Computed values

Task: estimate the r2SCAN+rVV10 result for the reaction NH2N(CH3)2(g) → NH2* + N(CH3)2* (dissociative adsorption) at the two atoms of one dimer (bare As and bare As) on clean GaAs(001)-c(4×4)β surface (at the center dimer of a dimer block, 1.28 nm² supercell) (remark: other bonds change too).
Answer: length of the new N-As bond in the product (shorter of two) 1.85 Å and length of the new N-As bond in the product (longer of two) 1.85 Å